Simulation summary

When WNiAl₂ (Fm-3m) is calculated with r²SCAN, the density of states N(E) averaged over approximately E_F ± 0.4 eV is 0.772 states/eV per atom.
We ran r²SCAN on a neutral Pt vacancy defect (site 1 of 3) in Pt₅Ag (P4/mmm) (24 atoms per supercell) and found that its density of states N(E) averaged over approximately E_F ± 0.4 eV is 1.004 states/eV per atom.
We ran r²SCAN on a neutral Sc vacancy defect in ScZrBi (I4/mmm) (30 atoms per supercell) and found that its density of states N(E) averaged over approximately E_F ± 0.4 eV is 0.918 states/eV per atom.
We ran PBEsol on Sr₂Au₃Ag (Fmmm) and found that its density of states N(E) averaged over approximately E_F ± 0.4 eV is 0.351 states/eV per atom.
We ran WC on Ge replacing Si in Mg₃Si₂ (P4/mbm) (substitution level 1/16) and found that its density of states N(E) averaged over approximately E_F ± 0.4 eV is 0.287 states/eV per atom.
We ran HSE06 on a neutral Mn vacancy defect in Y₃Mn₂Ge₇ (P2/m) (24 atoms per supercell) and found that its density of states N(E) averaged over approximately E_F ± 0.4 eV is 0.371 states/eV per atom, its spin polarization near E_F is -23.33 %, its net spin magnetic moment per cell is 9.624 μB and its largest local magnetic moment (spin contribution) is 3.736 μB.
We ran r2SCAN+SOC on C replacing B in Pd₂B (Pnnm) (substitution level 1/8) and found that its density of states N(E) averaged over approximately E_F ± 0.4 eV is 0.257 states/eV per atom.
We ran r²SCAN on Ti₈Mo₄Ni₃Rh (Pm-3m) and found that its density of states N(E) averaged over approximately E_F ± 0.4 eV is 0.562 states/eV per atom and its energy relative to the composition-weighted average of Ti₂MoNi and Ti₂MoRh in their Fm-3m forms is -4.491 meV/atom.
We ran v2-sregTM on ZrNi₅Si (P4/mmm) and found that its density of states N(E) averaged over approximately E_F ± 0.4 eV is 0.340 states/eV per atom.
When a neutral Ti vacancy defect in Al₄Ti₂C₅ (R-3m) (33 atoms per supercell) is calculated with SCAN, the density of states N(E) averaged over approximately E_F ± 0.4 eV is 0.315 states/eV per atom.
When YIr₂GaSi (P4/nmm) is calculated with HSE06, the density of states N(E) averaged over approximately E_F ± 0.4 eV is 0.411 states/eV per atom.
We ran optB88-vdW on TaWSe₂Te₂ (P3m1) and found that its density of states N(E) averaged over approximately E_F ± 0.4 eV is 0.414 states/eV per atom.
When a neutral La vacancy defect in LaAu₆ (C2/c) (28 atoms per supercell) is calculated with r²SCAN, the density of states N(E) averaged over approximately E_F ± 0.4 eV is 0.337 states/eV per atom.
We ran r2SCAN+SOC on YSi2 (P6/mmm) and found that its density of states N(E) averaged over approximately E_F ± 0.4 eV is 0.506 states/eV per atom.
When a neutral Sc vacancy defect in ScTaAl₄ (F-43m) (24 atoms per supercell) is calculated with OFR2, the density of states N(E) averaged over approximately E_F ± 0.4 eV is 0.420 states/eV per atom.
We ran r²SCAN on Zn replacing Al in WAl₁₂ (Im-3) (substitution level 1/24) and found that its density of states N(E) averaged over approximately E_F ± 0.4 eV is 0.358 states/eV per atom.